Calculated properties

* carborundum (110) surface (F-43m), C site 1.51 Å under the highest surface atom, optimized 1×1 slab, 18.5 Å thick, cut between layers with spacing d = 1.54 Å, Si + C termination at both top and bottom: DFT (r2SCAN) outward relaxation relative to the bulk-terminated position 0.02 angstrom, lateral atomic relaxation from the bulk-truncated position 0.03 angstrom, partial charge from Bader analysis -2.74 e, minimum C-Si distance 1.843 angstrom
* beta-Si3N4 (P63/m), Ge on Si's site, charge -1, spin 1/2, about Cs symmetry, nucleus: N with 2 Si at 1.70 Å and 1 Ge at 1.88 Å, 1.88 Å from the atom with the most spin: PBEsol on HSE06 geometries (remark: this charge is never the stable one) a_iso(¹⁴N) 19.8 MHz, nitrogen-14 anisotropic hyperfine parameter (A∥ − a)/2 1.30 MHz, ¹⁴N NQCC -2.37 MHz, spin density integrated over the atom's Voronoi cell 0.034 electrons
* a-Al2O3 with a surface OH coverage of 7.2 per nm², reaction [C5H7O2]* + Mo(CO)6 → [C5H7O2]Mo(CO)5* + CO at a full inhibitor layer of acetylacetone (enol) (bound by Hacac + OH* → C5H7O2* + H2O; 3.6 per nm²), less one molecule per cell,, cell footprint 1.11 nm², gas pressure set to 10 Pa: transition-state theory on HSE06-D3(BJ)//r2SCAN+rVV10 (remark: not checked against measurements; one patch of a glass that a learned potential made; the slab has a lower form; with estimated vibrations) log10 of the net rate per site in s⁻¹ at 150 °C, ignoring competing reactions -9.0, log10 of the net rate per site in s⁻¹ at 250 °C, ignoring competing reactions -7.1, log10 of the net rate per site in s⁻¹ at 350 °C, ignoring competing reactions -5.8
* half-OH, half-H terminated Si(100)-(2×1) surface (one of each per dimer, every OH on the same side of the row), etch step (*Si)2(*SiH)Si(OH) + H2O(g) → (*Si)(*SiH)Si(OH)2 + *SiH (H2O breaking the Si-Si back bond), simulation cell with a 1.18 nm² cross-section parallel to the surface: transition-state theory on r2SCAN+rVV10 (remark: this method missed its lab check on barriers) log10 of the rate in s⁻¹ at which a free site reacts over the barrier with the gas at 1 Torr, 250 °C -6.8, log10 of the rate in s⁻¹ at which a free site reacts over the barrier with the gas at 1 Torr, 600 °C -3.2, log10 of the unimolecular rate constant in s⁻¹ at 25 °C, adsorbed state to transition state -13.3, log10 of the unimolecular rate constant in s⁻¹ at 250 °C, adsorbed state to transition state -2.3, log10 of the unimolecular rate constant in s⁻¹ at 600 °C, adsorbed state to transition state 3.5
* amorphous InGaZnO4 of low density (5.24 g/cm³), Ga atom (bonded to 4 O at 1.80 to 1.87 Å), defect-free, quenched sample 3: LAK on r2SCAN geometries (remark: such values missed their lab check; a learned potential made the glass) ⁷¹Ga quadrupole coupling C_Q (eQV_zz/h) -15.6 MHz
* α-cristobalite SiO2(101) with 4.9 NH2 per nm², band of the symmetric N-H stretch of weakly hydrogen-bonded NH2 bonded to Si (the higher in wavenumber of 2 such; 3 modes per cell) at the reacting site before the step N-H* + HfCl4 → N-HfCl3* + HCl, 1.6 nm² cell: HSE06-D3(BJ) (remark: one of several forms of this termination) mean bond length ⟨r⟩ of the stretching bonds 1.013 angstrom
* YAG (yttrium aluminum garnet) (Ia-3d), point defect W_Al, Wyckoff 16a site, 6-fold coordinated by O, mean neighbour distance 1.92 Å: DFT (r2SCAN) (remark: the spin is unsure) m_loc(W), q = +1, PAW-sphere projection 1.69 Bohr magnetons, m_loc(W), q = 0, PAW-sphere projection 2.50 Bohr magnetons, m_loc(W), q = -1, PAW-sphere projection 1.91 Bohr magnetons
* *SiI2CH3 → *SiICH3 + *I over Mo(110): RPBE//rev-vdW-DF2 (remark: the saddle is mainly another motion than the bond's breaking; a reactant or product has no intact minimum; further bonds break past the saddle) activation barrier relative to the adsorbed reactant 0.11 eV
* single Mo adatom on one pseudomorphic layer of Zn grown on Cu(100): r2SCAN+rVV10 (remark: the adatom is metastable, as it's lower once it enters or rearranges the surface; the adatom is partly embedded, or the surface buckles under it; the added element's arrangement is assumed) nearest-neighbour distance to Zn at the preferred adsorption site 2.69 angstrom, elevation above the unadsorbed surface's outermost atom at the energetically lowest site 1.97 angstrom, Bader charge in the ground-state adsorption site 0.24 e, Hirshfeld spin moment (absolute value) of the adsorbed atom at its global-minimum adsorption site 4.01 Bohr magnetons
* interstitial chlorine in amorphous indium gallium zinc oxide (In:Ga:Zn = 2:3:1), at a site where it relaxes in charge state -1 to a chloride ion with Cl–In bond lengths of 2.48, 2.70 and 2.76 Å, Fermi level at the CBM, relative to ½Cl2: HSE06 (relaxed in HSE06) (remark: a learned potential made the glass; not checked against measurements; one site in one model) formation energy of the defect in the -1 charge state -0.63 eV
* Te vacancy filled by SH in a freestanding 2H-MoTe2 monolayer: rev-vdW-DF2 (remark: such values missed their lab check) (1-/2-) CTL above the VBM 1.83 eV, (1-/2-) CTL below the CBM -0.72 eV, defect level ε(-1/-2) with respect to the vacuum level -3.25 eV
* cleavage of hydrogen from surface-bound SiHI, with SiI and H both staying adsorbed, on NbSi2(10-12) terminated by silicon: harmonic transition-state theory on optB88-vdW//rev-vdW-DF2 (remark: the same calculation in rev-vdW-DF2 missed its lab check on barriers) log₁₀ of the forward rate constant kf (s⁻¹) at 200 °C 13.0, log₁₀ of the forward rate constant kf (s⁻¹) at 300 °C 13.0, log₁₀ of the forward rate constant kf (s⁻¹) at 400 °C 13.1
* 5-atom Rh nucleus on a Ru(0001) substrate, energetically preferred flat adsorption geometry: r2SCAN+rVV10 (remark: the program warned about an electronic state) shortest Rh-Rh distance in the cluster 2.63 angstrom, distance to the nearest surface Ru atom 2.50 angstrom, cluster charge by Bader (QTAIM) partitioning -0.65 e, cluster net spin magnetic moment from Hirshfeld analysis 2.6 Bohr magnetons, adhesion energy of the cluster to the support, without cluster relaxation energy (positive = attractive) 16.06 eV
* HCl* → Cl* + H* on CO-precovered Ir(111) (5.8 CO/nm²), 1.03 nm² of surface per periodic cell: RPBE//rev-vdW-DF2 (remark: not checked against measurements) energy change of the surface reaction, each species adsorbed on its own -0.58 eV
* amorphous MoO3 with 4.1 OH per nm² (a model of molybdenum's native oxide), full inhibitor layer of butanethiol (bound by BuSH + OH* → C4H9S* + H2O), 1.46 nm² cell, 4.1 molecules per nm²: rev-vdW-DF2//r2SCAN+rVV10 (remark: r2SCAN+rVV10 missed its lab check on layers' densities and losses; one patch of a glass that a learned potential made; the full layer is unfavourable at 200 °C and 100 Pa; this layer may not form) average reaction energy per molecule -0.13 eV, ΔEr of re-attaching the weakest-held molecule 0.22 eV
* hydrogenated amorphous silicon carbonitride (a-SiCN:H, 21 at.% H, Si46N32C26H28 cell), reaction Si-N + NH3 → Si-NH2 + H-N of one molecule with one Si-N bond, at one 1.86 Å bond picked as typical, with the attacked Si bonded to 2 N and 2 C, and the leaving N to 3 Si at angles of 117° and 128° to the bond, at the transition state: r2SCAN+rVV10 (remark: the glass is a bond-switching model; a higher saddle may lie on the way) partial charge of the attacked silicon from Bader analysis 2.68 e, QTAIM charge of the leaving N atom -2.13 e, partial charge (Bader) on the molecule's N -1.46 e, Bader effective charge of the H atom that undergoes transfer 0.47 e
* the gas-phase reaction SiMe3(CH2Ph) → SiMe3 + CH2Ph: ωB97M-V//PBE0-D3(BJ) DH_298 (bond dissociation enthalpy) 344.4 kJ/mol, ΔG_rxn at 298 K and 1 bar 290 kJ/mol, ΔG_rxn at 500 K and 1 bar 250 kJ/mol, ΔG_rxn at 700 K and 1 bar 210 kJ/mol
* wurtzite Al0.83Sc0.17N doped with 8.33% In on the cation sites, cell and ions relaxed to zero stress, single Al36Sc8In4N48 SQS cell: DFT (LDA) (remark: the same calculation in r2SCAN+rVV10 missed its lab check) electromechanical coupling coefficient k_t² 12.4 %
* tetragonal (P42/nmc) ZrO2:Y with Y at a cation-site fraction of 18.8% and compensating V_O at an O-site fraction of 4.69%, cell and ions relaxed to zero stress, single Zr26Y6O61 SQS cell: DFT (LDA) (remark: the tetragonal cell is distorted, and is tetragonal only on average; nearer to cubic than to tetragonal) orientationally averaged ε∞ 5.29
* regular Si-O bond near the interface of SiO2 on Si0.5Ge0.5(001) strained to Si, 0.6 Å into the Si0.5Ge0.5 from interface 1, total charge 0, reaction: Si-O + H2 → Si-H + H-O: HISS + transition-state theory with a kT/h prefactor (remark: one path at one site in one model; the reactants have a lower arrangement; not checked against measurements) log10 kf (kf in s⁻¹, ZPE-corrected) at 125 °C -17.6, log10 kf (kf in s⁻¹, ZPE-corrected) at 400 °C -4.9
* wurtzite aluminium nitride, point defect Se_N, q = -1, defect density 1×10²⁰ cm⁻³, without phonon-carrier scattering: HSE06 (partly with r2SCAN force constants) + T-matrix and Boltzmann transport (remark: the same calculation in r2SCAN missed its lab check on dopants that give free carriers; the defect's scattering is probably a little low) phonon thermal conductivity normal to the c-axis at room temperature 115 W/mK, lattice contribution to the thermal conductivity in the c direction at room temperature 114 W/mK
* asymmetric 45.0° grain boundary (4 -4 1)/(-1 -14 10) (Σ99) in L12 Al3Sc: r2SCAN + Landauer transport (remark: this method missed its lab check on pure metals' clean boundaries; a form of nearly equal energy has another resistance) specific resistance 2.05 fΩ m², average probability that an electron coming from the (4 -4 1) grain is reflected 53.6 %, average probability that an electron coming from the (-1 -14 10) grain is reflected 53.9 %, area-normalised Landauer conductance, G/A 0.2628 ×10¹⁵ S/m²
* surface step MoI4* + Si* ⟶ MoI3* + SiI* on Mo5Si3(110) terminated by Si: rev-vdW-DF2 (remark: this method missed its lab check) ETS − EIS, with the reactants adsorbed separately as the initial state 0.51 eV
* a-Ta2O5 with a surface OH coverage of 4.7 per nm², reaction [C4H12NSi]* + Ru(tmm)(CO)3 → [C4H12NSi]Ru(tmm)(CO)2* + CO (Ru(tmm)(CO)3 = tricarbonyl(trimethylenemethane)ruthenium) at a full inhibitor layer of bis(dimethylamino)dimethylsilane (bound by SiMe2(NMe2)2 + H* → SiC4H12N* + C2H7N; 3.1 per nm²), cell footprint 1.27 nm²: r2SCAN+rVV10 (remark: not checked against measurements; one patch of a glass that a learned potential made; the slab has a lower form) reaction energy before product desorption, relative to the separated reactants 0.89 eV, reaction energy between isolated reactants and isolated products 1.11 eV